L12 PdCu3, Li atom occupying a Cu lattice site, doped with 16.7% lithium
functional: hybrid DFT (HSE06)
DOS near EF (about ±0.4 eV): 0.223 states/eV per atom

Ta4SiC2 [No. 63], neutral Ta vacancy (4-fold site), 42-site supercell
functional: hybrid DFT (HSE06)
DOS near EF (about ±0.4 eV): 0.278 states/eV per atom